According to SevenNet-0 (machine-learned potential), As_S (q = 0) (site 1 of 2) in As3 P1 S4 Y8 (R-3m) (pure-element reservoirs, 32-atom supercell) has a defect formation energy of 1.15 eV.
According to HSE06, Vac_Pd (q = 0) (site 1 of 3) in Al1 Pd4 Sr2 Zn3 (P-4m2) (pure-element reservoirs, 30-atom supercell) (remark: doubtful: it includes the strain energy of another functional's geometry) has a defect formation energy of 1.63 eV.
According to HSE06, Vac_As (q = 0) (site 2 of 3) in As3 In6 P2 Sb1 (C2) (pure-element reservoirs, 36-atom supercell) (remark: doubtful: it includes the strain energy of another functional's geometry) has a defect formation energy of 2.98 eV.
According to r2SCAN, a neutral Cd-on-Ga antisite in CuCd2GaS4 (Cm) (32-atom cell, from the pure elements) has a defect formation energy of 0.34 eV.
According to HSE06, Vac_Co (q = 0) in Al1 Co1 Ti1 (I4mm) (pure-element reservoirs, 27-atom supercell) (remark: doubtful: it includes the strain energy of another functional's geometry) has a defect formation energy of 0.87 eV.
At the r2SCAN level, H_i (q = 0) in Hf1 O4 Sn1 (Cmmm) (pure-element reservoirs, 48-atom supercell) shows a defect formation energy of 1.62 eV.
According to r2SCAN, In_Se (q = 0) (next to 1 Ge and 3 In) in Ge1 In4 Se8 Sn1 (R3m) (pure-element reservoirs, 28-atom supercell) has a defect formation energy of 1.31 eV.
At the SevenNet-0 (machine-learned potential) level, Cu_i (q = 0) in Ac1 Hg1 I1 O6 (P312) (pure-element reservoirs, 27-atom supercell) shows a defect formation energy of 1.69 eV.
At the vdW-DF3-opt2 level, Pd_Rh (q = 0) in In4 Pd2 Rh1 (I4/mmm) (pure-element reservoirs, 28-atom supercell) (remark: doubtful: it includes the strain energy of another functional's geometry) shows a defect formation energy of -0.16 eV.
At the HSE06 level, W_Ti (q = 0) in In1 Ti2 W1 (P4/mmm) (pure-element reservoirs, 32-atom supercell) (remark: doubtful: it includes the strain energy of another functional's geometry) shows a defect formation energy of 1.00 eV.
According to r²SCAN+rVV10, a neutral Mn vacancy in MnNi2Zn (P4/mmm) (32-atom cell, from the pure elements) (remark: doubtful: it includes the strain energy of another functional's geometry) has a defect formation energy of 2.63 eV.
At the MS0 level, Vac_Ta (q = 0) (15-fold site) in Cr3 Ta4 (P6/mmm) (Cr-rich case, periodic cell with 28 atoms) (remark: doubtful: it includes the strain energy of another functional's geometry) shows a defect formation energy of 4.78 eV.
According to PET-OMAD-S (machine-learned potential), Vac_La (q = 0) in Ca1 La6 Te8 (I4/mmm) (pure-element reservoirs, 30-atom supercell) has a defect formation energy of 2.32 eV.
At the r²SCAN+rVV10 level, Vac_Te (q = 0) in Cs1 La1 S1 Te1 (R3m) (pure-element reservoirs, 28-atom supercell) shows a defect formation energy of 4.24 eV.
According to rVV10, As_i (q = 0) in As2 In7 P2 Sb3 (I-4m2) (pure-element reservoirs, 28-atom supercell) (remark: doubtful: it includes the strain energy of another functional's geometry) has a defect formation energy of 2.32 eV.
According to mBEEF, a neutral Al vacancy (next to 6 Al, 3 Mo, 1 Ta and 2 Ti) in TiTaMo2Al8 (Imm2) (36-atom cell, from the pure elements) (remark: doubtful: it includes the strain energy of another functional's geometry) has a defect formation energy of 1.95 eV.
According to HSE06, a neutral Nb-on-Au antisite in NbCo4Au (F-43m) (24-atom cell, from the pure elements) (remark: doubtful: it includes the strain energy of another functional's geometry) has a defect formation energy of -1.06 eV.
At the HSE06 level, Zr_Hf (q = 0) (site 2 of 2) in Hf4 N6 Ti1 Zr1 (P3) (pure-element reservoirs, 36-atom supercell) (remark: doubtful: it includes the strain energy of another functional's geometry) shows a defect formation energy of -0.10 eV.
At the r²SCAN+D3(BJ)-ATM level, a neutral As vacancy in ZrNbCAs (P-3m1) (32-atom cell, from the pure elements) shows a defect formation energy of 3.15 eV.
According to PET-OMat-S (machine-learned potential), a neutral Sn vacancy (next to 3 Sc, 6 Sn and 3 Zr) in Sc3ZrSn2N2 (P3m1) (32-atom cell, from the pure elements) has a defect formation energy of 2.03 eV.
At the r²SCAN+D3(BJ)-ATM level, a neutral K vacancy in KMg2Cd2As3 (R-3m) (32-atom cell, from the pure elements) shows a defect formation energy of 2.67 eV.
At the r²SCAN+D3(BJ) level, Nb_Mo (q = 0) in Mo1 Nb1 Se4 (R3m) (pure-element reservoirs, 24-atom supercell) shows a defect formation energy of -0.74 eV.
At the HSE06 level, Ga_i (q = 0) in Al4 Ga2 Pd1 Y1 (P4/mmm) (pure-element reservoirs, 32-atom supercell) (remark: doubtful: it includes the strain energy of another functional's geometry) shows a defect formation energy of 2.34 eV.
At the LDA level, Vac_Al (q = 0) in Al3 Co1 Sn2 Zr3 (P31m) (pure-element reservoirs, 27-atom supercell) (remark: doubtful: it includes the strain energy of another functional's geometry) shows a defect formation energy of 2.12 eV.
According to PBEsol, Ru_Al (q = 0) (next to 4 Al and 4 Ru) in Al2 Ru1 Ti1 (F-43m) (pure-element reservoirs, 32-atom supercell) (remark: doubtful) has a defect formation energy of 2.39 eV.
At the r²SCAN+rVV10 level, Va_Mo (q = 0) (site 2 of 2) in Mo3 Te8 V1 (Imm2) (pure-element reservoirs, 24-atom supercell) (remark: doubtful: it includes the strain energy of another functional's geometry) shows a defect formation energy of 2.46 eV.
According to SevenNet-0 (machine-learned potential), H_i (q = 0) in Mo2 S1 Te7 W2 (P1) (pure-element reservoirs, 24-atom supercell) (remark: doubtful: it includes the strain energy of another functional's geometry) has a defect formation energy of 0.69 eV.
According to PBEsol, Vac_W (q = 0) (site 2 of 2) in Al12 Mo1 Ti1 W2 (Pmm2) (pure-element reservoirs, 32-atom supercell) has a defect formation energy of 0.70 eV.
At the LDA level, a neutral Pt-on-Ir antisite (next to 8 Al and 2 Cu) in Ir2PtCuAl8 (P422) (24-atom cell, from the pure elements) (remark: doubtful: it includes the strain energy of another functional's geometry) shows a defect formation energy of -0.20 eV.
At the r2SCAN level, Vac_O (q = 0) in N1 O1 Zr6 (R-3) (pure-element reservoirs, 32-atom supercell) shows a defect formation energy of 6.15 eV.
At the mBEEF level, a neutral vanadium antisite on the Ti site (site 1 of 2) in N4 Ti3 V1 (Cmmm) (pure-element reservoirs, 32-atom supercell) (remark: doubtful: it includes the strain energy of another functional's geometry) shows a defect formation energy of 1.62 eV.
According to HSE06, a neutral Se vacancy (next to 3 Ba, 1 Pb and 2 Sr) in Ba2SrPbSe4 (P2/m) (32-atom cell, from the pure elements) has a defect formation energy of 4.29 eV.